Simulation summary

triclinic KLi₄NbO₅ (P1̄, triclinic), O-site vacancy, Wyckoff 2i, at 0.42 0.71 0.87 in direct coordinates; HSE06; transition level above valence band (+2/+1) 3.28 eV; transition level below conduction band (+2/+1) 2.31 eV; transition level above valence band (+1/0) 3.49 eV; transition level below conduction band (+1/0) 2.10 eV; transition level above valence band (0/-1) 4.85 eV; transition level below conduction band (0/-1) 0.75 eV